DFT results

At the DFT-r2SCAN level, NaScNb(PO4)3 [R3c] shows an electron mass (in the ab plane) of 9.2 m_e and an electron mass (along c) of 7.6 m_e.